DFT results

orthorhombic Al1 Ga2 Sb3 (100) in Imm2, orthorhombic, 6.5 Å thin film by rVV10 (remark: doubtful: it includes the strain energy of another functional's geometry) -> surface energy 0.64 J/m²
orthorhombic B1 Co1 Fe1 (110) in Fmmm, orthorhombic, 5.3 Å thin film by PBEsol -> surface energy 3.07 J/m²
delta-NbNi<sub>3</sub> (100), 8.4 Å thin film by PET-MAD-S 1.6 (machine-learned potential) -> surface energy 2.44 J/m²
löllingite (iron diarsenide), (010)-oriented surface, 17.6 Å thin film by PET-OMat-S+D3(BJ) (machine-learned potential) -> surface energy 1.75 J/m²
cubic Mg3 Ru2 (001) in P4<sub>1</sub>32, cubic, 5.2 Å thin film by LDA (remark: doubtful: it includes the strain energy of another functional's geometry) -> surface energy 1.78 J/m²
tetragonal lithium zinc thiophosphate (100) in I-4, tetragonal, 11.4 Å thin film by PBE (remark: doubtful: it includes the strain energy of another functional's geometry) -> surface energy 0.32 J/m²
tetragonal Al1 In2 Sb3 (100) in I-4m2, tetragonal, 4.5 Å thin film by PBEsol+D3(BJ) (remark: doubtful: it includes the strain energy of another functional's geometry) -> surface energy 0.65 J/m²
orthorhombic ordered W<sub>0.5</sub>Mo<sub>0.5</sub> (001) in Imma, orthorhombic, 17.8 Å thin film by EAM (force field) -> surface energy 2.40 J/m²